Simulation summary

When CaSb$_2$O$_6$(10-12) on top of Rb$_2$S$_3$(010) is calculated with r²SCAN+rVV10, the work of separation W$_{sep}$ is 0.69 J m-2, the shortest interfacial contact distance is 2.56 Å and the interface dipole Δ is 1.91 eV.
We ran r2SCAN on amorphous Zr$_{0.6}$La$_{0.4}$O$_{1.1}$N$_{0.47}$ on a GaN substrate (remark: a learned potential made the glass) and found that its insulator density is 5.594 g/cm³ and its insulator's high-frequency relative permittivity ε$_∞$ is 5.084.
When NaInSe$_2$(10-14) on top of ScAlN$_2$(110) [wurtzite (10-10)] is calculated with r²SCAN+rVV10, the work of separation W$_{sep}$ is 0.93 J m-2, the shortest interfacial contact distance is 2.16 Å and the interface dipole Δ is 0.34 eV.
When Ta$_2$AlC(0001) on top of CuAlTe$_2$(103) is calculated with r²SCAN+rVV10 (remark: this method failed a lab check: work of separation), the work of separation W$_{sep}$ is 2.85 J m-2.